Calculated properties

Compound, Space group, Theory, Result
La3NpP2N8, P-3m1, r²SCAN, "sizes of spin moments (with spin-orbit coupling, Np) 1.72 μB"
YCuSi, P-6m2, r²SCAN, absorption of a small sphere in water (400 to 700 nm) 29 μm²/μm³; absorption of a small sphere in water (700 to 1350 nm) 4.7 μm²/μm³
Hf4InGe7, I-4m2, r²SCAN, field gradient Vzz (In) -7.17 ×10²¹ V/m²; field gradient's asymmetry (In) 0.00; quadrupole coupling size (In) 134 MHz; highest NQR line (In) 22.3 MHz
TlV3S5, C2/m, r²SCAN, "electrons per atom (filled shells, Tl 6s) 1.8; band centre from the Fermi level (filled shells, Tl 6s) -5.38 eV; electrons per atom (filled shells, Tl 6p) 0.9; electrons per atom (filled shells, V 3d) 3.7; band centre from the Fermi level (filled shells, V 3d) -2.39 eV; electrons per atom (filled shells, S 3p) 4.7"
BaNiF6, R-3m, r²SCAN+U, elastic constant (C11) 94.4 GPa; elastic constant (C12) 35.7 GPa; elastic constant (C13) 28.4 GPa; elastic constant (C33) 92.1 GPa; elastic constant (C44) 13.1 GPa; elastic constant (C14) -5.8 GPa
Au2InGa2, P21/m, r²SCAN, states at Fermi level with spin-orbit coupling 0.28 per eV per atom
Ga2Si2O7, P21/c, r²SCAN, elastic constant (C44) 76.0 GPa; elastic constant (C55) 75.8 GPa; elastic constant (C66) 84.3 GPa; elastic constant (C15) 34.4 GPa; elastic constant (C25) 22.3 GPa; elastic constant (C35) 26.2 GPa
YNi4Al, Cmmm, r²SCAN, volume 14 Å³/atom